DFT results

At the r²SCAN level, HfVZn2 in R3m (no spin) shows a density of 9.74 g/cm³, a cohesive energy of 3.66 eV/atom and a states at Fermi level of 0.603 per eV per atom. According to r²SCAN, the (010) surface of Ta2BC in Cmcm has a work function of 4.4 eV. According to r2SCAN+rVV10, the (1 0 0) surface plane of Cs$_{2}$MgTe$_{2}$ in #132 has a surface energy of 0.1 J/m². At the r2SCAN+rVV10 level, PbSn$_{3}$Te$_{4}$ in #221 shows a net magnetic moment of 0.0 μB per atom. According to r2SCAN+U, Ac2Cu2O5 in P42/m has a volume of 15 Å³ per atom. According to r2SCAN+U, Fe$_{12}$O$_{30}$PV$_{5}$ in #5 has an energy above competing phases of 47 meV/atom. At the r²SCAN level, MoO$_{7}$Pt$_{2}$ in #14 shows a formation energy of -1.2 eV per atom. According to r2SCAN+U, AsNiO$_{5}$V in #15 has a spin polarisation of a current along its best direction of 0.00 %, a largest altermagnetic splitting of 0.00 eV, a mean altermagnetic splitting of 0.000 eV and a lead of the best altermagnetic order over the best other of -10.9 meV per magnetic atom. At the r²SCAN level, As$_{2}$O$_{2}$Sr$_{5}$ in #46 shows a theoretical band gap of 1.6 eV. According to HSE06, BiO$_{4}$Sc in #13 has a theoretical least direct gap of 2.61 eV. At the rev-vdW-DF2 level, As$_{2}$LiSn$_{2}$ in #166 shows a density of 5.54 g/cm³, an energy above competing phases of 0 meV/atom and a states at Fermi level of 0.32 per eV per atom. According to r2SCAN+U+rVV10, Cu3Si4CO12F2 in P-1 (remark: the magnetic order is undecided) has a net magnetic moment of 0.1 μB per atom. At the r2SCAN+U level, CaMoNiO$_{6}$ in #2 shows a volume of 12 Å³ per atom. According to r²SCAN, CaMnN$_{3}$Nb in #9 has a density of 4.35 g/cm³, an energy above competing phases of 20 meV/atom and a cohesive energy of 5.46 eV/atom. At the PBEsol level, CMgN$_{2}$Ti$_{2}$ in #164 shows a formation energy of -1.2 eV per atom. At the r2SCAN+rVV10 level, AsCd$_{2}$FSe$_{4}$ in #1 shows a density of 5.02 g/cm³, an energy above competing phases of 108 meV/atom and a cohesive energy of 2.86 eV/atom. According to r²SCAN, the (110) surface of Ag3VO4 in I-42m has a surface energy of 0.5 J/m². At the r2SCAN+rVV10 level, As$_{8}$Ga$_{6}$HgSi in #216 shows a volume of 23 Å³ per atom. At the r²SCAN level, La$_{3}$O$_{12}$V$_{4}$ in #11 shows a volume of 12 Å³ per atom. At the r2SCAN+rVV10 level, Al$_{2}$STe$_{2}$ in #166 shows a density of 4.60 g/cm³, an energy above competing phases of 239 meV/atom, a cohesive energy of 3.65 eV/atom and a states at Fermi level of 0.19 per eV per atom. At the r²SCAN level, the (0 1 0) surface plane of double perovskite Ca$_{2}$O$_{6}$SbSc shows a surface energy of 1.5 J/m². At the r2SCAN+rVV10 level, CoS$_{6}$Ta$_{2}$ in #166 (remark: the magnetic order is undecided) shows a largest atomic moment of 0.09 μB, a magnetisation of 0.01 T, a size of the spin polarisation at Fermi level of 3 % and a lead of parallel spins over the best other order of 0.0 meV per magnetic atom. According to r²SCAN, CuAsO3 in C2/m has a density of 5.77 g/cm³, an energy above competing phases of 93 meV/atom and a cohesive energy of 4.06 eV/atom. At the r²SCAN level, Li$_{2}$MoTe$_{3}$ in #12 shows a density of 5.66 g/cm³, an energy above competing phases of 196 meV/atom, a cohesive energy of 3.15 eV/atom and a states at Fermi level of 0.39 per eV per atom. At the r²SCAN level, the (2 0 $\bar{1}$) surface plane of GaLi$_{2}$Mn$_{2}$Te$_{5}$ in #4 shows a surface energy of 0.3 J/m². According to r2SCAN+U, LiCu3O4 in C2/m has a theoretical least direct gap of 0.91 eV. According to r²SCAN, CuSiZr$_{2}$ in #62 has a formation energy of -0.6 eV per atom. According to r2SCAN+U, NiO$_{5}$V$_{2}$ in #63 has a volume of 11 Å³ per atom. According to r²SCAN, the (2 1 0) surface plane of BCoRe in #62 (without spin polarization) has a surface energy of 2.9 J/m². According to r2SCAN+rVV10, Pt$_{2}$Sb$_{3}$V in #44 has a net magnetic moment of 0.0 μB per atom. According to r²SCAN, the (1 1 0) surface plane of B2 BeTi has a surface energy of 2.7 J/m². At the r²SCAN level, Mo3C2P in P-6m2 shows a shear modulus of 209 GPa and a Young's modulus of 511 GPa.